Computed values

SrCoCO2 (space group P4/mmm) by PBEsol -> V/N 11.3 Å³/atom